Calculated properties

* L12 trinickel silicide, neutral vacancy on the Ni sublattice, 32 atoms per supercell: DFT (PBE) (remark: doubtful) D(E) averaged from about 0.4 eV below to about 0.4 eV above E_F 0.562 states/eV per atom
* SnSi₃ in P3m1: MACE-MPA-0 (machine-learned potential) V/N 24.0 Å^3/atom
* bismuth telluride in R3̄m, 2D sheet, 2L: PBE+D3(BJ) electron affinity χ 4.42 eV [measured: Bi2Te3 (R-3m): electron affinity = 5.2 eV]
* fcc strontium, La substitutional, dopant: La, 12.5%: DFT (PBE) max. atomic spin moment m_s 0.275 μB
* AgYO₂ in P6₃/mmc, N at the O position, 1 out of 16: DFT (PBEsol) lattice parameter a 3.494 angstrom, unit-cell parameter c 12.24 angstrom, mean distance between the dopant and its 4 nearest neighbours 2.221 angstrom, volume change per atom 0.285 %
* rhombohedral BiAlO3 in R3c, Sn substituting for Bi, 1 in 8: HSE06@PBE calculated largest gap near E_F 1.315 eV, calculated occupied-unoccupied gap 1.042 eV, total magnetic moment per cell 0.999 μB, max. atomic spin moment m_s 0.266 μB
* CaMg3Te8 in R-3: DFT (PBE) (remark: doubtful: it includes the strain energy of another functional's geometry) formation enthalpy -0.68 eV atom⁻¹
* NiAs-type chromium monotelluride, I at the Te position, dopant: I, 8.33%: DFT (LDA) D(E) averaged from about 0.4 eV below to about 0.4 eV above E_F 0.677 states/eV per atom, spin polarisation near the Fermi level 33.86 %, total magnetic moment per cell 42.96 μB, max. atomic spin moment m_s 3.459 μB
* Ga₂CaC₂ in P2/m, (1 1 0) slab, t_film = 7.7 Å: DFT (PBEsol) (remark: doubtful: it includes the strain energy of another functional's geometry) specific surface energy 0.41 J/m²
* Ti2CN in R-3m, (11-20) surface, 4.5 Å film: WC (remark: doubtful: it includes the strain energy of another functional's geometry) specific surface energy 3.72 J/m²
* MnP-type chromium arsenide: DFT (PBE) net magnetic moment μ 1.21 μ_B/atom [measured: CrAs (zincblende, F-43m): saturation moment per atom = 1.5 μB (film, 300 K, epitaxial on GaAs(001), field in plane, SQUID magnetometry)]
* Cs4HfZrI8Br4 in C2/m: DFT (PBE) (remark: doubtful) CBM effective mass 1.08 mₑ
* Fe₂KAs₂ in I4/mmm: SevenNet-l3i5 (machine-learned potential) formation enthalpy -0.34 eV atom⁻¹
* Si3GeC2O2S2 in P1: DFT (PBE) (remark: doubtful) CBM effective mass 0.56 mₑ
* SnPdAg₂ in Pmn2₁: DFT (PBEsol) V/N 17.2 Å^3/atom
* L10 GaMn in P4/mmm, (1 1 0) slab, t_film = 11.3 Å: DFT (PBE) electron work function 4.51 eV